Calculations on K3LiP2O7 in C2221 with r²SCAN yield a position of the strongest Raman peak of 1011 cm-1, a percentage share of the strongest Raman line in the spectrum's area of 38, an absolute Raman efficiency of the dominant peak of 34 ×10⁻⁹ per cm per sr, a total Raman scattering efficiency S of 91 ×10⁻⁹ per cm per sr and an average electronic dielectric constant of 2.33.
Calculations on Bi2MgTe4 in R-3m with HSE06 + spin-orbit coupling yield an electrical conductivity per relaxation time σ/τ of the undoped material at 300 K of 0.028 ×10¹⁸ per Ω m s, an electrical conductivity per relaxation time σ/τ of the undoped material at 600 K of 0.36 ×10¹⁸ per Ω m s and an electrical conductivity per relaxation time σ/τ of the undoped material at 900 K of 1.1 ×10¹⁸ per Ω m s.
Calculations on BiCuP2Se6 in R-3 (at 300 K) with r2SCAN+rVV10 yield a κ_L along a in a single 100 nm grain of 0.94 W/m-K, a lattice contribution to the thermal conductivity along b within one grain of size 100 nm of 0.94 W/m-K and an intragrain lattice thermal conductivity along c for a grain size of 100 nm of 0.37 W/m-K.
Calculations on Ca3WO6 in R-3 (at 600 K) with r²SCAN yield a median MFP of heat-carrying phonons of 25 nm, a median group velocity of heat-carrying phonons of 3.0 km/s and a median heat-carrier lifetime of 8.1 ps.
With r2SCAN+U, we obtain for FeGeF6 in P-1 a mean atomic volume of 12.2 Å³/atom.
With r²SCAN, we obtain for La2MgRhO6 in P21/c a root-mean-square displacement of La along one axis at 298 K of 0.074 Å, a root-mean-square displacement of Mg along one axis at 298 K of 0.067 Å, a root-mean-square displacement of Rh along one axis at 298 K of 0.053 Å and a root-mean-square displacement of O along one axis at 298 K of 0.084 Å.
Calculations on FeGa2Se4 in P-42m with r²SCAN yield a F_vib including zero-point energy at 50 K of 29 meV per atom, a F_vib including zero-point energy at 100 K of 25 meV per atom, a F_vib including zero-point energy at 200 K of 4 meV per atom, a F_vib including zero-point energy at 298 K of -28 meV per atom, a F_vib including zero-point energy at 600 K of -168 meV per atom and a F_vib including zero-point energy at 1000 K of -413 meV per atom.
Calculations on mobile holes (h⁺) in InB5O8(OH)2 in C2 with r2SCAN + spin-orbit coupling (remark: The holes are so heavy that they may hop rather than move in bands, which the calculation assumes) yield a Seebeck coefficient at 600 K and a carrier concentration of 1e+18 cm⁻³ of 835 uV/K, a Seebeck coefficient at 600 K and a carrier concentration of 1e+19 cm⁻³ of 637 uV/K, a Seebeck coefficient at 600 K and a carrier concentration of 1e+20 cm⁻³ of 438 uV/K and a Seebeck coefficient at 600 K and a carrier concentration of 1e+21 cm⁻³ of 239 uV/K.